DFT results

According to r²SCAN, triclinic Ca$_5$Zr$_3$Ge$_6$SiTeO$_{28}$ (space group P1) has a formation energy of -2.63 eV atom⁻¹. At the r²SCAN level, trigonal In$_5$Si$_2$ (space group P-3m1) shows a formation energy of 0.23 eV atom⁻¹. According to r²SCAN+rVV10, monoclinic VSb$_3$S$_6$ (space group P2$_1$/m) has a formation energy of -0.53 eV atom⁻¹. At the r²SCAN level, ZrTiCr2Ge2 (space group P4/nmm) shows a formation energy of -0.51 eV atom⁻¹. According to r²SCAN, Ti20CrAl11 (space group P4/mmm) has a formation energy of -0.31 eV atom⁻¹. At the r²SCAN level, orthorhombic Zr$_2$Re$_2$OsZn (space group Cmcm) shows a formation energy of -0.39 eV atom⁻¹. According to r²SCAN, orthorhombic Sr$_3$Y$_2$Si$_3$ (space group Fmm2) has a formation energy of -0.51 eV atom⁻¹. According to r²SCAN, orthorhombic GeRuO$_3$ (space group Cmc2$_1$) has a formation energy of -1.36 eV atom⁻¹.